Calculated properties

With WC, we obtain for VH₂ (vanadium dihydride) in Fm-3m (on the lattice of TiH2) a density of states within about 0.2 eV of the Fermi level of 0.579 states/eV per atom, a mean Fermi velocity of 2.987 10⁵ m/s and a largest spin moment on one atom of 0.000 μB.

Calculations on RhPtP₂F₂ in P3m1 (at 1.5 GPa) with r²SCAN+rVV10 yield a density of states within about 0.2 eV of the Fermi level of 0.353 states/eV per atom.

With LDA (VWN), we obtain for Sc₂CO in R-3m a density of states within about 0.2 eV of the Fermi level of 0.084 states/eV per atom.

Calculations on Ni₃Bi₄ in C2/m (+3% biaxial strain in the (001) plane, other dimensions held) with DFT (LDA) yield a density of states within about 0.2 eV of the Fermi level of 0.557 states/eV per atom.